Relaxed structures from a DFT study of atomic H adsorbed on Al/Co-terminated CoAl(110) precovered with 6.6 Al(CH3) per nm²

They can include metastable forms and reference structures, such as a clean host or a free molecule. Learned potentials proposed many of the starting structures, and made any amorphous part.

A slab (Al38C6Co32H19), relaxed in rev-vdW-DF2 with the first 32 atoms held:
95
Lattice="9.8332 0 0 -3.2777 9.2708 0 0 0 22.5" pbc="T T F"
Al 0 0 6
Co 2.458 0 6
Al 4.917 0 6
Co 7.375 0 6
Co -0.819 2.318 6
Al 1.639 2.318 6
Co 4.097 2.318 6
Al 6.555 2.318 6
Al -1.639 4.635 6
Co 0.819 4.635 6
Al 3.278 4.635 6
Co 5.736 4.635 6
Co -2.458 6.953 6
Al 0 6.953 6
Co 2.458 6.953 6
Al 4.917 6.953 6
Co 0.819 1.159 8.007
Al 3.278 1.159 8.007
Co 5.736 1.159 8.007
Al 8.194 1.159 8.007
Al 0 3.477 8.007
Co 2.458 3.477 8.007
Al 4.917 3.477 8.007
Co 7.375 3.477 8.007
Co -0.819 5.794 8.007
Al 1.639 5.794 8.007
Co 4.097 5.794 8.007
Al 6.555 5.794 8.007
Al -1.639 8.112 8.007
Co 0.819 8.112 8.007
Al 3.278 8.112 8.007
Co 5.736 8.112 8.007
Al 0.002 0.003 10.012
Co 2.449 0.013 10.022
Al 4.915 0.001 9.989
Co -0.81 2.322 10.037
Al 1.647 2.312 10.045
Co 4.082 2.322 10.022
Al 6.563 2.326 10.003
Al -1.637 4.634 10.035
Co 0.819 4.625 10.037
Al 3.276 4.632 10.011
Co 5.746 4.638 10.013
Al -0.006 6.943 10.003
Co 7.376 6.943 10.013
Co 2.465 6.956 10.001
Al 4.908 6.959 9.975
Co 4.097 9.264 10.001
Co 5.753 1.176 11.941
Co 0.809 8.09 11.941
Al 8.185 1.138 12.001
Al -0.007 3.481 12.035
Al 4.924 3.477 11.998
Al 1.656 5.81 12.001
Co 4.106 5.829 11.993
Al 6.538 5.806 12.019
Al -1.637 8.104 11.998
Co 5.707 8.091 11.993
Co 0.821 1.142 12.142
Al 3.346 1.11 12.112
Co 2.475 3.48 12.142
Co 7.367 3.475 12.139
Co -0.821 5.802 12.139
Al 3.22 8.153 12.114
H 4.906 6.96 12.965
Al 6.43 2.097 13.919
Al 3.411 4.769 13.929
Al 0.166 7.144 13.919
Al 6.474 9.101 13.929
Al 1.599 2.346 14.011
Al 8.131 4.68 14.012
C 3.751 5.088 15.844
C 6.286 8.675 15.844
C 6.285 1.736 15.853
C 0.46 7.398 15.853
H 6.057 0.668 16.003
C 1.435 2.463 15.982
C 7.917 4.831 15.972
H 4.657 5.706 15.953
H 5.99 7.62 15.955
H 1.395 7.961 16.003
H 8.776 0.017 16.312
H 0.483 2.043 16.34
H 5.462 2.315 16.303
H 1.503 3.502 16.337
H 6.949 4.423 16.3
H 2.919 5.641 16.309
H -1.862 5.879 16.299
H -0.356 7.989 16.302
H 7.2 1.977 16.415
H 3.896 4.162 16.421
H 0.528 6.455 16.415
H -2.621 8.834 16.418
H 2.246 1.896 16.47
H -1.126 4.277 16.505

A slab (Al38C6Co32H19), relaxed in rev-vdW-DF2 with the first 32 atoms held:
95
Lattice="9.8332 0 0 -3.2777 9.2708 0 0 0 22.5" pbc="T T F"
Al 0 0 6
Co 2.458 0 6
Al 4.917 0 6
Co 7.375 0 6
Co -0.819 2.318 6
Al 1.639 2.318 6
Co 4.097 2.318 6
Al 6.555 2.318 6
Al -1.639 4.635 6
Co 0.819 4.635 6
Al 3.278 4.635 6
Co 5.736 4.635 6
Co -2.458 6.953 6
Al 0 6.953 6
Co 2.458 6.953 6
Al 4.917 6.953 6
Co 0.819 1.159 8.007
Al 3.278 1.159 8.007
Co 5.736 1.159 8.007
Al 8.194 1.159 8.007
Al 0 3.477 8.007
Co 2.458 3.477 8.007
Al 4.917 3.477 8.007
Co 7.375 3.477 8.007
Co -0.819 5.794 8.007
Al 1.639 5.794 8.007
Co 4.097 5.794 8.007
Al 6.555 5.794 8.007
Al -1.639 8.112 8.007
Co 0.819 8.112 8.007
Al 3.278 8.112 8.007
Co 5.736 8.112 8.007
Al 9.827 0.009 10.019
Co -0.808 2.308 10.02
Al 1.638 2.317 10.034
Co 4.084 2.325 10.019
Al 6.556 2.317 9.99
Al -1.63 4.646 10.001
Co 0.826 4.637 10.035
Al 3.284 4.626 10.016
Co 5.733 4.638 9.997
Co -2.45 6.954 10.016
Al 0 6.954 10.037
Co 2.451 6.955 10.017
Al 4.916 6.954 9.973
Co -0.827 9.27 10.04
Al 1.63 9.261 10.003
Co 4.1 9.268 10.002
Co 5.715 1.125 11.942
Co 7.392 3.51 11.941
Al 3.276 1.168 12.022
Al -0.011 3.475 12.011
Al 1.657 5.8 12.017
Co 4.115 5.799 11.993
Al 6.538 5.798 12.008
Al -1.645 8.099 12.027
Al 3.292 8.111 12.023
Co 5.719 8.108 11.994
Co 0.79 1.145 12.141
Al 8.115 1.201 12.084
Al 4.996 3.433 12.068
Co 2.485 3.492 12.138
Co -0.83 5.788 12.137
Co 0.831 8.118 12.14
H 4.927 6.947 12.947
Al 5.048 0.212 13.927
Al 8.018 4.455 13.926
Al 3.432 4.752 13.938
Al 6.444 9.123 13.939
Al 1.591 2.354 14
Al 0.046 6.918 14.006
C 5.238 0.543 15.861
C 7.684 4.242 15.856
C 3.795 5.031 15.854
C 6.212 8.738 15.858
H 5.603 1.57 16.022
C 1.457 2.471 15.973
H 6.834 3.557 16
H 4.654 5.711 15.966
C 0.181 6.803 15.976
H 5.835 7.711 15.986
H 8.749 0.15 16.308
H 0.526 2.024 16.35
H 1.499 3.514 16.32
H 7.437 5.198 16.346
H 0.14 5.76 16.323
H 2.7 9.126 16.305
H 4.298 0.419 16.421
H 2.296 1.938 16.45
H -1.282 3.814 16.384
H 4.038 4.091 16.373
H 2.939 5.486 16.376
H 1.113 7.251 16.35
H -2.69 8.836 16.437
H -0.657 7.336 16.456

A slab (Al38C6Co32H19), relaxed in rev-vdW-DF2 with the first 32 atoms held:
95
Lattice="9.8332 0 0 -3.2777 9.2708 0 0 0 22.5" pbc="T T F"
Al 0 0 6
Co 2.458 0 6
Al 4.917 0 6
Co 7.375 0 6
Co -0.819 2.318 6
Al 1.639 2.318 6
Co 4.097 2.318 6
Al 6.555 2.318 6
Al -1.639 4.635 6
Co 0.819 4.635 6
Al 3.278 4.635 6
Co 5.736 4.635 6
Co -2.458 6.953 6
Al 0 6.953 6
Co 2.458 6.953 6
Al 4.917 6.953 6
Co 0.819 1.159 8.007
Al 3.278 1.159 8.007
Co 5.736 1.159 8.007
Al 8.194 1.159 8.007
Al 0 3.477 8.007
Co 2.458 3.477 8.007
Al 4.917 3.477 8.007
Co 7.375 3.477 8.007
Co -0.819 5.794 8.007
Al 1.639 5.794 8.007
Co 4.097 5.794 8.007
Al 6.555 5.794 8.007
Al -1.639 8.112 8.007
Co 0.819 8.112 8.007
Al 3.278 8.112 8.007
Co 5.736 8.112 8.007
Al 0.003 0.003 10.011
Co 2.449 0.013 10.021
Al 4.916 0.001 9.989
Co -0.81 2.321 10.037
Al 1.648 2.311 10.045
Co 4.082 2.322 10.022
Al 6.563 2.326 10.003
Al -1.637 4.634 10.036
Co 0.819 4.625 10.037
Al 3.276 4.632 10.012
Co 5.746 4.638 10.014
Al -0.005 6.943 10.003
Co 7.376 6.943 10.013
Co 2.465 6.955 10.001
Al 4.909 6.959 9.974
Co 4.097 9.264 10.001
Co 5.754 1.175 11.941
Co 0.81 8.09 11.941
Al 8.186 1.137 12
Al -0.006 3.481 12.036
Al 4.925 3.477 11.999
Al 1.656 5.81 12
Co 4.107 5.828 11.993
Al 6.539 5.806 12.019
Al -1.636 8.104 11.998
Co 5.707 8.091 11.993
Co 0.822 1.141 12.142
Al 3.347 1.11 12.111
Co 2.475 3.48 12.142
Co 7.368 3.475 12.139
Co -0.821 5.801 12.139
Al 3.22 8.152 12.114
H 4.911 6.957 12.965
Al 6.434 2.095 13.92
Al 3.41 4.77 13.929
Al 0.168 7.143 13.92
Al 6.475 9.099 13.929
Al 1.602 2.343 14.011
Al 8.131 4.68 14.012
C 3.746 5.087 15.845
C 6.296 8.667 15.843
C 6.302 1.723 15.852
C 0.468 7.394 15.853
H 6.096 0.65 15.997
C 1.448 2.45 15.983
C 7.913 4.828 15.972
H 4.623 5.744 15.957
H 6.007 7.609 15.951
H 1.409 7.948 16
H 8.784 0.002 16.317
H 0.497 2.031 16.344
H 5.468 2.283 16.308
H 1.524 3.486 16.346
H 6.939 4.433 16.295
H 2.892 5.595 16.322
H -1.852 5.875 16.303
H -0.341 7.993 16.304
H 7.214 1.98 16.412
H 3.936 4.162 16.41
H 0.529 6.45 16.415
H -2.61 8.829 16.414
H 2.261 1.877 16.462
H -1.139 4.261 16.506

A slab (Al38C6Co32H19), relaxed in rev-vdW-DF2 with the first 32 atoms held:
95
Lattice="9.8332 0 0 -3.2777 9.2708 0 0 0 22.5" pbc="T T F"
Al 0 0 6
Co 2.458 0 6
Al 4.917 0 6
Co 7.375 0 6
Co -0.819 2.318 6
Al 1.639 2.318 6
Co 4.097 2.318 6
Al 6.555 2.318 6
Al -1.639 4.635 6
Co 0.819 4.635 6
Al 3.278 4.635 6
Co 5.736 4.635 6
Co -2.458 6.953 6
Al 0 6.953 6
Co 2.458 6.953 6
Al 4.917 6.953 6
Co 0.819 1.159 8.007
Al 3.278 1.159 8.007
Co 5.736 1.159 8.007
Al 8.194 1.159 8.007
Al 0 3.477 8.007
Co 2.458 3.477 8.007
Al 4.917 3.477 8.007
Co 7.375 3.477 8.007
Co -0.819 5.794 8.007
Al 1.639 5.794 8.007
Co 4.097 5.794 8.007
Al 6.555 5.794 8.007
Al -1.639 8.112 8.007
Co 0.819 8.112 8.007
Al 3.278 8.112 8.007
Co 5.736 8.112 8.007
Co 7.355 0.006 10.015
Co -0.823 2.334 10.006
Al 1.648 2.327 10
Co 4.116 2.311 10.019
Al 6.571 2.311 10.022
Co 0.807 4.637 10.017
Al 3.274 4.621 9.999
Co 5.745 4.616 10.004
Al 8.185 4.644 10.027
Co -2.451 6.958 10.029
Al -0.008 6.959 10.03
Co 2.45 6.963 10.011
Al 4.913 6.955 10
Al -3.274 9.268 10.002
Co -0.805 9.257 10.01
Al 1.649 9.261 10.024
Co 0.86 1.202 11.95
Co 4.073 5.735 11.947
Al 8.292 1.103 12.009
Al 3.272 1.163 11.97
Al -0.01 3.487 12.027
Al 4.942 3.455 12.024
Al 1.659 5.779 11.97
Al 6.474 5.823 12.016
Co 5.745 8.095 11.965
Co 5.777 1.132 12.096
Co 2.464 3.472 12.107
Co 7.386 3.47 12.107
Co -0.841 5.812 12.113
Co 0.835 8.106 12.106
Al 3.346 8.054 12.109
Al -1.678 8.166 12.119
H 5.071 8.497 13.279
Al 1.523 2.199 13.92
Al 3.404 4.741 13.919
Al 4.78 0.111 13.966
Al 6.761 2.176 13.971
Al 8.003 4.769 13.982
Al 0.164 6.837 13.976
C 7.28 1.797 15.846
C 4.312 0.45 15.866
C 1.215 2.189 15.868
C 3.744 4.747 15.861
C 7.517 5.12 15.871
C 0.648 6.495 15.869
H 7.385 0.708 15.984
H 7.417 6.207 16.028
H 3.31 0.067 16.108
H 4.324 1.527 16.089
H 8.25 2.255 16.081
H 0.557 3.029 16.149
H 4.403 3.902 16.126
H 6.551 4.66 16.119
H 0.64 5.417 16.087
H 1.652 6.879 16.105
H 0.714 1.258 16.177
H 4.258 5.673 16.162
H 2.141 2.292 16.45
H 2.83 4.648 16.462
H 6.554 2.159 16.589
H -1.575 4.745 16.591
H -0.06 6.973 16.563
H 1.747 9.238 16.551

A slab (Al38C6Co32H18), relaxed in rev-vdW-DF2 with the first 32 atoms held:
94
Lattice="9.8332 0 0 -3.2777 9.2708 0 0 0 22.5" pbc="T T F"
Al 0 0 6
Co 2.458 0 6
Al 4.917 0 6
Co 7.375 0 6
Co -0.819 2.318 6
Al 1.639 2.318 6
Co 4.097 2.318 6
Al 6.555 2.318 6
Al -1.639 4.635 6
Co 0.819 4.635 6
Al 3.278 4.635 6
Co 5.736 4.635 6
Co -2.458 6.953 6
Al 0 6.953 6
Co 2.458 6.953 6
Al 4.917 6.953 6
Co 0.819 1.159 8.007
Al 3.278 1.159 8.007
Co 5.736 1.159 8.007
Al 8.194 1.159 8.007
Al 0 3.477 8.007
Co 2.458 3.477 8.007
Al 4.917 3.477 8.007
Co 7.375 3.477 8.007
Co -0.819 5.794 8.007
Al 1.639 5.794 8.007
Co 4.097 5.794 8.007
Al 6.555 5.794 8.007
Al -1.639 8.112 8.007
Co 0.819 8.112 8.007
Al 3.278 8.112 8.007
Co 5.736 8.112 8.007
Al 0 0.018 10.009
Co 2.458 0 10.033
Co 7.375 0 10
Co -0.809 2.315 10.014
Al 1.638 2.317 10.038
Co 4.086 2.318 10.013
Al 6.556 2.317 9.993
Co 0.819 4.636 10.028
Al 3.278 4.617 10.007
Co 5.736 4.636 9.995
Al -1.64 4.654 10.007
Co -2.447 6.953 10.013
Al 0 6.954 10.038
Co 2.448 6.956 10.014
Al 4.916 6.954 9.993
Al 1.639 9.253 10.009
Co 5.72 1.115 11.941
Co 7.389 3.521 11.941
Co 4.083 5.75 11.941
Co 5.753 8.156 11.941
Al 3.28 1.166 12.024
Al -0.015 3.478 12.013
Al 1.653 5.793 12.013
Al -1.641 8.105 12.024
Co 0.798 1.154 12.136
Al 8.119 1.206 12.085
Al 4.993 3.427 12.068
Co 2.477 3.481 12.134
Co -0.838 5.79 12.134
Al 6.479 5.844 12.068
Co 0.84 8.116 12.137
Al 3.353 8.065 12.085
Al 5.062 0.201 13.928
Al 8.004 4.468 13.928
Al 3.468 4.803 13.928
Al 6.411 9.069 13.928
Al 1.591 2.353 14
Al 0.048 6.917 14.001
C 5.24 0.544 15.861
C 7.678 4.254 15.859
C 3.794 5.018 15.859
C 6.235 8.726 15.861
H 5.596 1.575 16.015
C 1.447 2.469 15.97
H 6.825 3.573 16.008
H 4.646 5.7 16.006
C 0.196 6.799 15.969
H 5.872 7.697 16.016
H 8.775 0.138 16.316
H 0.507 2.032 16.337
H 1.501 3.511 16.318
H 0.147 5.755 16.315
H 1.134 7.238 16.337
H 2.705 9.137 16.313
H 4.298 0.417 16.417
H -1.287 3.821 16.381
H 4.034 4.062 16.352
H 7.439 5.211 16.351
H 2.926 5.451 16.38
H -2.654 8.846 16.414
H 2.276 1.923 16.453
H -0.634 7.339 16.455
